zinc-blende AlP (F-43m, #216), arsenic at the phosphorus position (AsP), on 1 of 16 sublattice sites; DFT (PBE); substitution energy: 0.3 eV
Al5Sb4Bi (I-4m2, #119), tellurium at the bismuth position (TeBi), on 1 of 5 sublattice sites; DFT (PBE) (remark: doubtful); substitution energy: -0.2 eV
HgS (P63mc, #186), gallium at the mercury position (GaHg) (site 2 of 3), on 1 of 18 sublattice sites; PBE+D3(BJ) (remark: doubtful: it includes the strain energy of another functional's geometry); substitution energy: -1.0 eV
HfSnGe2O8 (I-4, #82), aluminum at the germanium position (AlGe) (site 1 of 2), on 1 of 8 sublattice sites; r2SCAN meta-GGA (remark: doubtful: it includes the strain energy of another functional's geometry); substitution energy: -1.4 eV
Hf2TiCN2 (P3m1, #156), sulfur at the carbon position (SC), on 1 of 4 sublattice sites; DFT (PBEsol); substitution energy: 0.2 eV
AgInTe2 (R-3m, #166), mercury at the indium position (HgIn), on 1 of 7 sublattice sites; DFT-LDA (remark: doubtful: it includes the strain energy of another functional's geometry); substitution energy: 0.6 eV
B2 CsBr, tellurium at the bromine position (TeBr), on 1 of 16 sublattice sites; MACE-MPA-0 (machine-learned potential); substitution energy: 2.8 eV
Cd3ZnS2Se2 (P3m1), Ag substituting for Zn, 1 in 4; PBE+D4 (remark: doubtful: it includes the strain energy of another functional's geometry); substitution energy: 1.8 eV
Cu3SSe2 (Cmcm), P substituting for Se, 1 in 12; PBE+D3(BJ) (remark: doubtful: it includes the strain energy of another functional's geometry); substitution energy: 0.4 eV
WMoSe4 (P-1, #2), antimony at the molybdenum position (SbMo), on 1 of 4 sublattice sites; r2SCAN+rVV10 (remark: doubtful: it includes the strain energy of another functional's geometry); substitution energy: 4.9 eV
Ru (Fm-3m, #225), substitutional cobalt (CoRu), on 1 of 27 sublattice sites; MACE-MPA-0 (machine-learned potential); substitution energy: 0.4 eV
Y3C2I (P-3m1), P substituting for C, 1 in 8; PW91; substitution energy: -2.1 eV
Ge5Si (P3m1, #156), gallium at the silicon position (GaSi), on 1 of 4 sublattice sites; DFT (PBE); substitution energy: 0.1 eV
P-AuBr, sulfur at the bromine position (SBr), +1.2% biaxial strain in the (001) plane, 1/16 doping; PBE+D3(BJ); substitution energy: 1.0 eV
WVO4 (P-6m2, #187), arsenic at the oxygen position (As_{O}) (next to 3 W), on 1 of 16 sublattice sites; PBE+D3(BJ); substitution energy: 4.4 eV
Ga2AlN2P (Cm, #8), tin at the phosphorus position (SnP) (site 1 of 2), on 1 of 6 sublattice sites; PET-OMat-S (machine-learned potential); substitution energy: 2.9 eV